Be<sub>2</sub>Si<sub>2</sub>As<sub>3</sub>P [Pm]
functional: RPBE
density of states N(E) averaged over approximately E<sub>F</sub> ± 0.4 eV: 0.069 states/eV per atom

ruthenia [P4<sub>2</sub>/mnm], neutral interstitial O, 24-atom host supercell, O-rich regime
functional: GGA-PBEsol
formation enthalpy: 2.84 eV

(100) FeB-type hafnium monosilicide surface [Pnma], 13.7 Å thick
functional: r²SCAN
⟨d<sub>NN</sub>⟩: 2.553 Å
geometric slab thickness excluding atomic radii: 12.06 Å
minimum distance between any two atoms: 2.422 Å

SrCaTi2O6 [I-42m]
functional: GGA-PBEsol
V/N: 11.4 A^3/atom